- Ti5Nb3C4 [Cm], neutral Nb vacancy (site 2 of 2), 24-atom cell: r2SCAN average displacement of first-nearest-neighbor atoms away from the defect site 0.024 Å, maximum host-atom displacement 0.089 Å
- C15 NbCo2 [Fd-3m], Pb substituting for Co, 1 in 16: PBEsol average DOS within approximately ±0.4 eV of the Fermi level 1.446 states/eV per atom
- BaSrZrMnO6 [F-43m, No. 216]: mBJ (remark: not the ground state) max. atomic spin moment m_s 2.545 μ_B
- GaBAs2 [P3m1, No. 156]: HISS calculated largest energy gap near the Fermi level 1.246 eV, calculated energy separation between the highest filled and lowest empty states 1.246 eV